Calculated properties

Calculations on Y6In2N [Fm-3m] with PET-OMat-S (machine-learned potential) yield a lowest zone-centre optic mode frequency (negative when imaginary) of 59.84 cm^-1.